Computed values

Task: estimate the r2SCAN+rVV10 result for polar orthorhombic (Pca21) HfO₂ with Si on 6.25% of the cation sites ((001) thin film, in-plane biaxial strain +1%, one Hf₃₀Si₂O₆₄ quasirandom supercell, homogeneous ferroelectric switching along the polar/spacer layer-exchange path) (remark: this method missed its lab check; the polar phase is strongly distorted; the path passes a structure below both polar states; real films switch at far lower fields).
Answer: E_c (intrinsic, max. path slope, forward) 16.7 MV/cm and E_c,int from the path's maximum slope, backward direction 21.5 MV/cm

Q: What does DFT (LDA) give for O-deficient orthorhombic Pca2_1 Hf₀.₂₅Zr₀.₇₅O₂ with uncompensated vacancies on 4.69% of the O sites (unstressed, one Zr₂₄Hf₈O₆₁ SQS, uniform polarization inversion, SA-type oxygen displacement across the cation planes, Pbcm structure on the path) (remark: the same calculation in r2SCAN+rVV10 missed its lab check; real films switch at far lower fields)?
A: The E_c (intrinsic, max. path slope, forward) is 12.0 MV/cm and the E_c,int from the path's maximum slope, backward direction is 11.7 MV/cm.

Q: What does DFT (r2SCAN) give for polar orthorhombic (Pca21) ZrO₂ with Ti on 6.25% of the cation sites ((001) film with ε_xx = ε_yy = +2% in the film plane, one Zr₃₀Ti₂O₆₄ SQS supercell, homogeneous reversal via space group Pbcm, O atoms traversing the cation planes) (remark: the same calculation in r2SCAN+rVV10 missed its lab check; real films switch at far lower fields)?
A: The E_c (intrinsic, max. path slope, forward) is 14.7 MV/cm and the E_c,int from the path's maximum slope, backward direction is 14.7 MV/cm.

Task: estimate the DFT (r2SCAN) result for polar orthorhombic (Pca21) Hf0.5Zr0.5O2 with Ge on 9.38% of the cation sites (stress-free, one quasi-random Zr15Hf14Ge3O64 cell, uniform polarization reversal with the polar and spacer layers swapping roles) (remark: the same calculation in r2SCAN+rVV10 missed its lab check; another path to the same state is lower; real films switch at far lower fields).
Answer: E_c (intrinsic, max. path slope, forward) 4.9 MV/cm and E_c,int from the path's maximum slope, backward direction 6.0 MV/cm

Q: What does DFT (LDA) give for polar orthorhombic (Pca21) ZrO₂ with Ge on 6.25% of the cation sites ((111) layer under equibiaxial strain of -1%, one Zr₃₀Ge₂O₆₄ special quasi-random cell, domain-wall-free polarization reversal through the tetragonal phase) (remark: the same calculation in r2SCAN+rVV10 missed its lab check; real films switch at far lower fields)?
A: The E_c (intrinsic, max. path slope, forward) is 11.8 MV/cm and the E_c,int from the path's maximum slope, backward direction is 11.9 MV/cm.

Q: What does DFT (LDA) give for HfO₂ in the polar orthorhombic Pca2_1 phase (biaxial strain -2% in the (001) film plane, domain-wall-free switching along the path that swaps polar and spacer layers) (remark: the same calculation in r2SCAN+rVV10 missed its lab check; real films switch at far lower fields)?
A: The E_c (intrinsic, max. path slope, forward) is 20.1 MV/cm and the E_c,int from the path's maximum slope, backward direction is 20.1 MV/cm.

Q: What does r2SCAN+rVV10 give for vacancy-compensated Mg-doped Pca2₁ Hf₀.₅Zr₀.₅O₂, Mg on 3.12% of cation sites and vacancies on 1.56% of O sites ((001) layer under equibiaxial strain of -3%, one Zr₁₆Hf₁₅MgO₆₃ special quasi-random cell, domain-wall-free polarization reversal through the tetragonal phase) (remark: this method missed its lab check; real films switch at far lower fields)?
A: The E_c (intrinsic, max. path slope, forward) is 12.1 MV/cm and the E_c,int from the path's maximum slope, backward direction is 10.8 MV/cm.

Q: What does DFT-PBEsol give for polar orthorhombic (Pca21) ZrO2 with Sn on 18.8% of the cation sites (stress-free, one quasi-random Zr26Sn6O64 cell, uniform polarization reversal with the polar and spacer layers swapping roles) (remark: the same calculation in r2SCAN+rVV10 missed its lab check; real films switch at far lower fields)?
A: The E_c (intrinsic, max. path slope, forward) is 7.9 MV/cm and the E_c,int from the path's maximum slope, backward direction is 8.8 MV/cm.

Q: What does DFT-PBEsol give for polar orthorhombic (Pca21) Hf₀.₅Zr₀.₅O₂ with Si on 3.12% of the cation sites (stress-free cell, one SQS of composition Zr₁₆Hf₁₅SiO₆₄, uniform +P to -P reversal, polar ↔ spacer layers) (remark: the same calculation in r2SCAN+rVV10 missed its lab check; another path to the same state is lower; real films switch at far lower fields)?
A: The E_c (intrinsic, max. path slope, forward) is 12.5 MV/cm and the E_c,int from the path's maximum slope, backward direction is 14.0 MV/cm.

Q: What does DFT-PBEsol give for wurtzite Ga0.75Sc0.25N with B on 12.5% of the cation sites (stress-free, one quasi-random Ga30Sc12B6N48 cell, uniform polarization reversal through the layered hexagonal structure) (remark: the same calculation in r2SCAN+rVV10 missed its lab check; real films switch at far lower fields)?
A: The E_c (intrinsic, max. path slope, forward) is 24.0 MV/cm and the E_c,int from the path's maximum slope, backward direction is 24.4 MV/cm.

Q: What does DFT (r2SCAN) give for wurtzite GaN with Zn on 33.3% of the cation sites and Ta on 16.7% of the cation sites (stress-free, one quasi-random Ga24Zn16Ta8N48 cell, uniform polarization reversal through the layered hexagonal structure) (remark: the same calculation in r2SCAN+rVV10 missed its lab check; real films switch at far lower fields)?
A: The E_c (intrinsic, max. path slope, forward) is 18.8 MV/cm and the E_c,int from the path's maximum slope, backward direction is 22.8 MV/cm.

Q: What does DFT (r2SCAN) give for wurtzite-type AlN with boron on 8.33% of the cation sites, filling adjoining basal planes sequentially (unstressed, Al₄₄B₄N₄₈ simulation cell, collective (uniform) polarization switching through a layered hexagonal intermediate structure) (remark: the same calculation in r2SCAN+rVV10 missed its lab check; real films switch at far lower fields)?
A: The E_c (intrinsic, max. path slope, forward) is 35.5 MV/cm and the E_c,int from the path's maximum slope, backward direction is 35.4 MV/cm.

Task: estimate the DFT (r2SCAN) result for wurtzite AlN with Zn on 8.33% of the cation sites and Si on 8.33% of the cation sites ((0001) film at -1% biaxial strain, one quasi-random Al40Zn4Si4N48 cell, uniform polarization reversal through the layered hexagonal structure) (remark: the same calculation in r2SCAN+rVV10 missed its lab check; real films switch at far lower fields).
Answer: E_c (intrinsic, max. path slope, forward) 42.9 MV/cm and E_c,int from the path's maximum slope, backward direction 43.0 MV/cm

Q: What does DFT-PBEsol give for vacancy-compensated Ca-doped Pca2₁ Hf₀.₅Zr₀.₅O₂, Ca on 3.12% of cation sites and vacancies on 1.56% of O sites ((111) layer under equibiaxial strain of +1%, one Zr₁₆Hf₁₅CaO₆₃ special quasi-random cell, domain-wall-free polarization reversal through the tetragonal phase) (remark: the same calculation in r2SCAN+rVV10 missed its lab check; real films switch at far lower fields)?
A: The E_c (intrinsic, max. path slope, forward) is 10.2 MV/cm and the E_c,int from the path's maximum slope, backward direction is 7.5 MV/cm.

Task: estimate the r2SCAN+rVV10 result for wurtzite GaN with Nd on 16.7% of the cation sites (stress-free, one quasi-random Ga40Nd8N48 cell, uniform polarization reversal through the layered hexagonal structure) (remark: this method missed its lab check; real films switch at far lower fields).
Answer: E_c (intrinsic, max. path slope, forward) 32.1 MV/cm and E_c,int from the path's maximum slope, backward direction 31.7 MV/cm

Task: estimate the DFT (r2SCAN) result for wurtzite AlN with Lu on 8.33% of the cation sites ((0001) film at +3% biaxial strain, one quasi-random Al44Lu4N48 cell, uniform polarization reversal through the layered hexagonal structure) (remark: the same calculation in r2SCAN+rVV10 missed its lab check; real films switch at far lower fields).
Answer: E_c (intrinsic, max. path slope, forward) 22.8 MV/cm and E_c,int from the path's maximum slope, backward direction 22.7 MV/cm

Task: estimate the DFT (LDA) result for polar orthorhombic HfO₂ doped with 6.25% Ce (cation-site basis), dopant-ordered by filling adjacent cation planes perpendicular to the Pca2_1 c axis in turn (σ = 0, Hf₃₀Ce₂O₆₄ cell, uniform +P → tetragonal → −P switching) (remark: the same calculation in r2SCAN+rVV10 missed its lab check; real films switch at far lower fields).
Answer: E_c (intrinsic, max. path slope, forward) 15.3 MV/cm and E_c,int from the path's maximum slope, backward direction 15.4 MV/cm

Q: What does DFT (LDA) give for polar orthorhombic (Pca21) Hf0.5Zr0.5O2 with Ga on 6.25% of the cation sites and compensating vacancies on 1.56% of the O sites (stress-free, one quasi-random Hf15Zr15Ga2O63 cell, uniform polarization reversal through the tetragonal structure) (remark: the same calculation in r2SCAN+rVV10 missed its lab check; the tetragonal structure is distorted; real films switch at far lower fields)?
A: The E_c (intrinsic, max. path slope, forward) is 7.8 MV/cm and the E_c,int from the path's maximum slope, backward direction is 5.3 MV/cm.

Task: estimate the DFT-PBEsol result for polar orthorhombic (Pca21) ZrO2 with Ti on 18.8% of the cation sites (stress-free, one quasi-random Zr26Ti6O64 cell, uniform polarization reversal with oxygen crossing the cation planes, through Pbcm) (remark: the same calculation in r2SCAN+rVV10 missed its lab check; real films switch at far lower fields).
Answer: E_c (intrinsic, max. path slope, forward) 11.5 MV/cm and E_c,int from the path's maximum slope, backward direction 11.6 MV/cm

Task: estimate the r2SCAN+rVV10 result for polar orthorhombic (Pca21) Hf0.5Zr0.5O2 with Ce on 3.12% of the cation sites (stress-free, one quasi-random Zr16Hf15CeO64 cell, uniform polarization reversal through the tetragonal structure) (remark: this method missed its lab check; real films switch at far lower fields).
Answer: E_c (intrinsic, max. path slope, forward) 13.4 MV/cm and E_c,int from the path's maximum slope, backward direction 13.6 MV/cm

Task: estimate the DFT (r2SCAN) result for Y,Ce-codoped polar orthorhombic (Pca2_1) ZrO₂ with Y on 12.5% and Ce on 6.25% of the cation sites and compensating vacancies on 3.12% of the O sites (0 GPa, one Zr₂₆Y₄Ce₂O₆₂ quasirandom supercell, spatially uniform +P to −P switching, tetragonal pathway) (remark: the same calculation in r2SCAN+rVV10 missed its lab check; the polar phase is strongly distorted; includes an atom's hop to another site; real films switch at far lower fields).
Answer: E_c (intrinsic, max. path slope, forward) 6.6 MV/cm and E_c,int from the path's maximum slope, backward direction 7.5 MV/cm

Task: estimate the r2SCAN+rVV10 result for La-doped wurtzite Al₀.₇₅Sc₀.₂₅N with La on 16.7% of cation sites (biaxially strained (+2%) (0001) film, single Al₂₈Sc₁₂La₈N₄₈ SQS, coherent polarization reversal through the layered hexagonal phase) (remark: this method missed its lab check; real films switch at far lower fields).
Answer: E_c (intrinsic, max. path slope, forward) 21.0 MV/cm and E_c,int from the path's maximum slope, backward direction 22.0 MV/cm

Task: estimate the r2SCAN+rVV10 result for vacancy-compensated La-doped Pca2₁ Hf₀.₅Zr₀.₅O₂, La on 6.25% of cation sites and vacancies on 1.56% of O sites ((001) film with ε_xx = ε_yy = -2% in the film plane, one Hf₁₅Zr₁₅La₂O₆₃ SQS supercell, homogeneous reversal via space group Pbcm, O atoms traversing the cation planes) (remark: this method missed its lab check; real films switch at far lower fields).
Answer: E_c (intrinsic, max. path slope, forward) 17.6 MV/cm and E_c,int from the path's maximum slope, backward direction 15.8 MV/cm

Q: What does DFT-PBEsol give for wurtzite-type GaN with Sc substituting 33.3% of the cations in c-axis-oriented columns (unstressed, Ga₃₂Sc₁₆N₄₈ simulation cell, collective (uniform) polarization switching through a layered hexagonal intermediate structure) (remark: the same calculation in r2SCAN+rVV10 missed its lab check; real films switch at far lower fields)?
A: The E_c (intrinsic, max. path slope, forward) is 21.4 MV/cm and the E_c,int from the path's maximum slope, backward direction is 21.4 MV/cm.